{"formula": "SrNi2Ga5", "sg": "Immm", "xc": "DFT (r2SCAN)", "interband part of Im ε(ω) at a photon energy of 3 eV": 13, "interband part of Im ε(ω) at a photon energy of 5 eV": 7.4}
{"formula": "Fe4Zn", "sg": "Fmmm", "xc": "DFT (r2SCAN)", "interband part of Im ε(ω) at a photon energy of 0.5 eV": 47, "interband part of Im ε(ω) at a photon energy of 0.75 eV": 32, "interband part of Im ε(ω) at a photon energy of 1 eV": 22, "interband part of Im ε(ω) at a photon energy of 1.25 eV": 21, "interband part of Im ε(ω) at a photon energy of 1.5 eV": 21, "interband part of Im ε(ω) at a photon energy of 2 eV": 16}